Calculated properties

1. tetragonal Cs2SrPu2O7 [I4/mmm]: r²SCAN minimum plutonium–oxygen bond distance d_min 1.97 angstrom, minimum strontium–oxygen bond distance d_min 2.85 angstrom, minimum cesium–oxygen bond distance d_min 3.10 angstrom
2. tetragonal La3NpO4Cl4 [P4mm]: r²SCAN+U minimum lanthanum–oxygen bond distance d_min 2.38 angstrom, minimum neptunium–oxygen bond distance d_min 2.38 angstrom, minimum neptunium–chlorine bond distance d_min 3.10 angstrom, minimum lanthanum–chlorine bond distance d_min 3.16 angstrom
3. monoclinic Nd3Pt7Sb4 [C2/m]: r²SCAN minimum platinum–antimony bond distance d_min 2.59 angstrom, shortest Pt–Pt bond length 2.82 angstrom, minimum neodymium–platinum bond distance d_min 2.97 angstrom
4. monoclinic LiVO(CO3) [P2_1/c]: r²SCAN+U minimum carbon–oxygen bond distance d_min 1.24 angstrom, minimum vanadium–oxygen bond distance d_min 1.92 angstrom, minimum lithium–oxygen bond distance d_min 1.99 angstrom